DFT results

crystal; system; functional; remark; result
near-interfacial arsenic vacancy in the Al2O3/In0.5Ga0.5As(110) system; 5.0 Å into the In0.5Ga0.5As from interface 1, the upper (110) face of In0.5Ga0.5As against Al2O3, at a site bonded to 2 Ga + 2 In; TASK; "one site in one model; includes a wider rearrangement of the stack; the same calculation in HSE06 missed its lab check"; effective correlation energy U (charge 0) -0.54 eV
a Si vacancy near the interface of nitrided SiO2 on the polar faces of 4H-SiC; 5.8 Å into the 4H-SiC from interface 1, the Si face, (0001), of 4H-SiC against nitrided SiO2, at a site bonded to 4 C; TASK; "one site in one model; the same calculation in HSE06 missed its lab check"; effective correlation energy U (charge -2) 0.90 eV
vacant Al site close to the coherent, pseudomorphic Al0.25Ga0.75N/GaN(0001) interface; 4.2 Å into the Al0.25Ga0.75N from interface 1, the Ga face, (0001), of GaN against Al0.25Ga0.75N, at a site bonded to 4 N; TASK; "one site in one model; a broken-symmetry spin state; the same calculation in HSE06 missed its lab check"; effective correlation energy U (charge 0) 0.87 eV
vacant O site near the interface of SiO2 on both polar faces of Al0.25Ga0.75N; 4.4 Å into the amorphous SiO2 from interface 1, the metal face, (0001), of Al0.25Ga0.75N against SiO2, at a site bonded to 2 Si; HSE; "one site in one model; includes a wider rearrangement of the stack; not converged with the cell's size; this method missed its lab check"; effective correlation energy U (charge +1) 0.68 eV
V_O near the SiO2/Si(001) interface, model 3; 0.4 Å into the amorphous SiO2 from interface 1, at a site bonded to 2 Si; HISS; "one site in one model; the same calculation in HSE06 missed its lab check"; effective correlation energy U (charge +1) -2.74 eV
O_i near the a-HfO2/a-InGaZn4O7 interface; 4.0 Å into the amorphous InGaZn4O7 from interface 2, bonded to 1 O at charge +2, bonded to 4 Zn at charge -2; HSE; "one site in one model; not converged with the cell's size; this method missed its lab check"; "effective correlation energy U (charge +1) 0.15 eV; effective correlation energy U (charge 0) 0.88 eV"
O_i near the a-HfO2/a-InGa3Zn2O8 interface; 3.4 Å into the amorphous HfO2 from interface 2, bonded to 2 Hf + 1 O at charge +2, bonded to 3 Hf at charge -2; TASK; "one site in one model; includes a wider rearrangement of the stack; the defect moves or rebonds away from this site; not converged with the cell's size; its depth differs with its charge; the same calculation in HSE06 missed its lab check"; effective correlation energy U (charge 0) 0.04 eV
O_i near the a-HfO2/a-In2O3 interface; 1.7 Å into the amorphous HfO2 from interface 2, bonded to 2 In + 1 O at charge +2, bonded to 2 Hf + 1 In at charge -2; TASK; "one site in one model; the defect moves or rebonds away from this site; not converged with the cell's size; its depth differs with its charge; the same calculation in HSE06 missed its lab check"; effective correlation energy U (charge 0) 1.16 eV
O vacancy near the interface of SiO2 on Si0.75Ge0.25(110) at the in-plane lattice constant of Si; 2.6 Å into the amorphous SiO2 from interface 2, at a site bonded to 2 Si; HSE; "one site in one model; the carrier is trapped on other atoms nearby; its rebonding leaves an atom further out short of a bond; this method missed its lab check"; effective correlation energy U (charge +1) -1.31 eV
interstitial H near the interface of amorphous Y2O3 on amorphous SiO2; 3.7 Å into the amorphous Y2O3 from interface 1, bonded to 1 O at charge +1, bonded to 3 Y at charge -1; TASK; "one site in one model; includes a wider rearrangement of the stack; the H stays a proton, with its electrons on the stack's own atoms; its depth differs with its charge; the same calculation in HSE06 missed its lab check"; effective correlation energy U (charge 0) -3.20 eV
interstitial H at the interfaces of SiO2 on both polar surfaces of GaN; 4.8 Å into the GaN from interface 2, the N face, (000-1), of GaN against SiO2, bonded to 1 N at charge +1, bonded to 3 Ga at charge -1; TASK; "one site in one model; the same calculation in HSE06 missed its lab check"; effective correlation energy U (charge 0) -2.01 eV
Ga vacancy near the Al2O3/Ga-terminated GaAs(001) interface; 0.8 Å into the GaAs from interface 1, the upper cation-terminated (001) face of GaAs against Al2O3, at a site bonded to 2 As + 2 O; r²SCAN; "one site in one model; the same calculation in HSE06 missed its lab check"; "effective correlation energy U (charge -1) 1.28 eV; effective correlation energy U (charge -2) 0.13 eV"